Crystal & Symmetry & Case & Functional & Remark & Result \\
\hline
clean Si(001)-2×1 & - & reaction GeH3CH3(g) → GeH2CH3* + H* (dissociative adsorption) at neighbouring atoms of two dimers in one row (bare Si and bare Si), 2.36 nm² cell & HSE06-D3(BJ)//r2SCAN+rVV10 & r2SCAN+rVV10 missed its lab check on barriers & activation barrier (from the adsorbed state) 0.53 eV; transition-state energy (relative to the separated reactants) -0.22 eV \\
gaseous SiI2(CH3)2 & - & 10 Pa in N$_2$ diluent (100 Pa) & unimolecular rate theory on CCSD(T)//PBE0-D3(BJ) & the same calculation in ωB97M-V missed its lab check on main-group rates; faster routes may be missing & log10 of an upper bound on the total one-step unimolecular decomposition rate in s⁻¹ (100 °C) -27.2; log10 of an upper bound on the total one-step unimolecular decomposition rate in s⁻¹ (200 °C) -17.8; log10 of an upper bound on the total one-step unimolecular decomposition rate in s⁻¹ (300 °C) -11.7; log10 of an upper bound on the total one-step unimolecular decomposition rate in s⁻¹ (400 °C) -7.4; temperature at which an upper bound on the total one-step unimolecular decomposition rate reaches 0.01 s⁻¹ 590 °C \\
intermediate of the gas-phase oxidative addition Ru(C2H5)Cp(CO) + CH4 → RuH(C2H5)(CH3)Cp(CO) & - & spin multiplicity 1, containing both the breaking and the forming bonds & PW6B95-D3(BJ)//ωB97X-D3(BJ) & not checked against measurements & enthalpy at 298 K relative to the separated reactants 43.9 kJ/mol \\
MnP-type NiSi(010) / 7 C atoms nm⁻² / MnP-type NiSi(010) & - & bottom layer named first, in-plane close-packed directions parallel & r2SCAN & an idealized interface; a lower structure may exist & net Bader charge per area of the C -17.4 e/nm² \\
near-interface oxygen vacancy in a-Al$_2$O$_3$/a-InGa$_3$Zn$_2$O$_8$ & - & 1.9 Å deep in the a-Al$_2$O$_3$ layer measured from interface 2, bonded to 2 Al & HSE06 & one site in one model; one charge is only metastable; not converged with the cell's size; a lower structure may be missing; this method missed its lab check; includes rebonding & mass-weighted displacement ΔQ between the charge states (+2/0) 21.6 amu^½ Å \\
In-Ga-Zn oxide (amorphous, 2:1:2 metal atomic ratio) & - & O atom (bonded to 3 In and 1 Ga at 1.89 to 2.28 Å), quenched, defect-free, sample ID 3 & LAK on r2SCAN geometries & such values missed their lab check; a learned potential made the glass & quadrupole coupling C_Q of ¹⁷O 2.01 MHz \\
three-coordinated Si defect (2 × Si, 1 × O neighbors) near the interface of Si(001) with HfO$_2$ & - & 0.4 Å into the Si from interface 1, the upper (001) face of Si against HfO2, total charge +1, reaction: among the atoms of Si-H + H in a bond of the channel, a step that breaks Si-H, Si-O and Si-H and forms Si-Si, Si-H, O-H and Hf-O & r2SCAN & one path at one site in one model; not checked against measurements & reaction energy (final less initial state) 0.88 eV \\
clean W(110) surface & - & reaction Ru(tmm)(CO)3 → C7H5O3Ru* + H* (by C-H scission; Ru(tmm)(CO)3 = tricarbonyl(trimethylenemethane)ruthenium), 10 Pa gas pressure, 1.13 nm² cell & transition-state theory on r2SCAN+rVV10 & this method missed its lab check on sticking probabilities; the adsorbed molecule has a nearly broken bond & Arrhenius activation energy of the reaction from the adsorbed state (250 °C) 0.26 eV; log10 of the prefactor of the reaction from the adsorbed state in s⁻¹ (250 °C) 13.5; log10 of the rate constant of the reaction from the adsorbed state in s⁻¹ (250 °C) 11.0 \\
Ge (Fd-3m) doped with 0.781 at.% substitutional In (3.4×10²⁰ cm⁻³) & - & non-SOC calculation, ordered array of neutral impurities, host at its undoped r2SCAN lattice constants, conduction band edge defined at L & TASK on r2SCAN geometries & not checked against measurements & Fermi level below the valence band edge (undoped host with as many holes in rigid bands) 0.235 eV; density of states at the Fermi level (undoped host with as many holes in rigid bands) 2.3e+21 per eV per cm³ \\
Mo(110)-(2×1) with 0.5 ML of O in threefold hollow sites & - & surface Mo atom (bonded to O and 10 Mo, and to C of the adsorbate; 1.1 Å below the adsorbate-free surface's top heavy atom) beside intact adsorbed HfCp2Me2, coverage = 0.89/nm2 & PBEsol ΔSCF on r2SCAN+rVV10 geometries & its lab check passed, but had no case like this; at best metastable, as a reacted form is lower & core-level Mo 3d5/2 binding energy (from the Fermi level, calibrated to one measured line) 228.08 eV; core-level Mo 3d5/2 binding-energy shift (relative to the substrate's own line) 0.18 eV \\
amorphous HfO$_2$ with an initial OH coverage of 6.7 nm⁻², after substitution of 5.0 OH/nm² by F & - & removal of one surface atom as HfF4(g), A = 1.20 nm² per surface cell & RPBE//r2SCAN+rVV10 & not checked against measurements; a rebuilt layer, which a real surface needn't reach; an upper bound; one patch of a glass that a learned potential made & removal energy (at the easiest site found, with any ligands taken from the surface) 2.77 eV \\
Al(CH3CH(CH3)O)(CH3)2 adsorbed on Al-terminated γ-TiAl(110) & - & - & detailed balance with unit sticking on r2SCAN+rVV10//rev-vdW-DF2 & the same calculation in rev-vdW-DF2 missed its lab check on binding energies; the slab's lower magnetic state isn't used & log10 of the desorption rate constant in s⁻¹ (200 °C) -2.7; log10 of the desorption rate constant in s⁻¹ (300 °C) 1.1; log10 of the desorption rate constant in s⁻¹ (400 °C) 3.8 \\
gas-phase dissociative electron attachment e⁻ + SiMeBr2 → SiMeBr⁻ + Br & - & - & CCSD(T)//ωB97X-D3(BJ) & not checked against measurements & thermochemical threshold energy at 0 K 1.59 eV \\
amorphous SiO$_2$ with a surface OH density of 4.1 nm⁻² & - & C atom (in a molecule with no bond to the surface; bonded to 3 H and C; one of 2 alike) of intact adsorbed iPrOH, coverage = 0.69/nm2 & r2SCAN on r2SCAN+rVV10 geometries & one small patch, and a learned potential made the glass; the surface is metastable, as it has a lower form & Bader charge of C (ground state) 0.00 e; Bader charge of C (with the core hole, counting its charge) -1.12 e; adsorbate's gain of Bader electrons with the core hole (which overstates the charge transfer) 0.06 \\
bare a-InGaZnO$_4$ surface & - & surface Zn atom (bonded to 3 O; 1.4 Å below the adsorbate-free surface's top heavy atom) beside reacted H2O (split into OH (on Ga and In) and H (on O)), coverage = 0.86/nm2 & r2SCAN on r2SCAN+rVV10 geometries & one small patch, and a learned potential made the glass; other products may be lower & Bader charge of Zn (ground state) 1.28 e; Bader charge of Zn (with the core hole, counting its charge) 1.87 e \\
HfO$_2$:Be (Pca2₁, 3.12% cation-site substitution, 1.56% of O sites vacant for charge balance) & - & zero stress, one Hf$_{31}$BeO$_{63}$ special quasirandom structure (SQS) & LDA & not checked against measurements & mean optical permittivity 5.07 \\
HfO$_2$:Mn (Pca2₁, 3.12% cation-site substitution, 1.56% of O sites vacant for charge balance) & - & zero external stress, single Hf$_{31}$MnO$_{63}$ SQS cell, concerted ferroelectric switching by O migration across the cation layers via Pbcm & HSE06 on r2SCAN+rVV10 geometries & - & computed band gap (at the transition state) 3.75 eV \\
Mo atom dissolved interstitially in amorphous Ta$_2$O$_5$ & - & +4 charge state, Fermi level at the middle of the gap, averaged over supercells using the most stable site in each & PBEsol on r2SCAN geometries & not checked against measurements; a learned potential made the glass & solution energy (against bulk Mo) -1.05 eV; solution energy (against a free Mo atom) -8.17 eV \\
4H-SiC & P63mc & N on C's site next to a vacancy of C, 4H polytype, charge 0, spin 1/2, on the hexagonal site of C and the quasi-cubic site of C, about Cs symmetry, nucleus: C with 4 Si at 1.87 to 2.01 Å, 3.43 Å from the atom with the most spin, mean of 2 alike & HSE06 & - & isotropic ¹³C hyperfine coupling a 35.7 MHz; axial ¹³C hyperfine coupling b (A∥ = a + 2b) 4.49 MHz; net spin on the atom (in its Voronoi cell) 0.047 electrons; net s spin on the atom (in its PAW sphere) 0.005 electrons; net p spin on the atom (in its PAW sphere) 0.025 electrons \\
adsorbate-free CoSi$_2$(111) cut to expose an intact Si-Co-Si sandwich layer & - & O atom (in C5O5W; bonded to C; one of 5 alike) of reacted W(CO)6 (split into C5O5W (on Co and Si) and CO (on Co)), coverage = 0.91/nm2 & r2SCAN+rVV10 & other products may be lower & bond length O-C 1.14 Å; height above the adsorbate-free surface's top heavy atom 5.4 Å \\
bare Co(0001) surface & - & ordered monolayer of the sulfonic acid C12H26O3S (R-SO3H → RSO3* + ½ H2, R = dodecyl), areal density 3.81 nm⁻², 1-molecule supercell & rev-vdW-DF2 & this kind of calculation missed its lab check; such tilts were far too large & tilt of the tails from the surface normal 51 degrees \\
In-Ga-Zn oxide (amorphous, 5:1:6 metal atomic ratio) & - & O atom (bonded to 2 In and 2 Zn; 2.66 Å from the defect) at an O vacancy holding one H (charge -1; as H on metal; the missing O was bonded to 2 In and 2 Zn; nearest metals Zn at 1.8 Å, In at 2.0 Å, Zn at 2.3 Å, In at 2.7 Å and In at 3.7 Å) & r2SCAN & not checked against measurements; a learned potential made the glass; it may ionize in a larger cell; metals trap two of the electrons, and in HSE06 such forms are almost never as stable as charge +1; without the cell's charged background, about 0.2 eV higher per unit of positive charge; with the core hole its sign may differ & initial-state O 1s binding-energy shift (relative to its element's mean in the defect-free film) 0.09 eV; initial-state O 1s binding-energy shift (relative to the same atom without the defect) 0.15 eV \\
organosilicate glass (SiCOH) with one methyl group to three Si (modelled as Si30C10O55H30) & - & one CH4 molecule, at one cell's lowest site, centred 2.52 Å from the nearest atom of the undisturbed glass, closest contact H to H 2.38 Å, at rest & r2SCAN+rVV10 & the glass is a bond-switching model & harmonic wavenumber of the guest with the glass held still (highest mode) 3140 cm-1; harmonic wavenumber of the guest with the glass held still (2nd highest mode) 3130 cm-1; harmonic wavenumber of the guest with the glass held still (3rd highest mode) 3120 cm-1; harmonic wavenumber of the guest with the glass held still (4th highest mode) 3010 cm-1; harmonic wavenumber of the guest with the glass held still (5th highest mode) 1540 cm-1; harmonic wavenumber of the guest with the glass held still (6th highest mode) 1540 cm-1 \\
SiO$_2$/Si(001) stack (structure 2) & - & O atom (bonded to 2 Si at 1.61 to 1.62 Å with an angle of 136°; 2.1 Å from the defect's centre; 0.3 Å into the Si from the interface) at a regular Si-Si bond with added Cl (charge +1; 1.5 Å into the Si from the interface) in a stack & HSE06 ΔSCF & atoms' shifts narrowly missed their lab check; one small model of the interface; the named bond stays whole, and another breaks; includes this model's interface dipole & core-level O 1s binding-energy shift (relative to the mean line inside the amorphous SiO2 without the defect) -0.20 eV \\